| Compound | Space group | Functional | Calculated band gap [eV] |
|---|---|---|---|
| AlCsGeO4 | P2_1, no. 4 | HSE | 5.55 |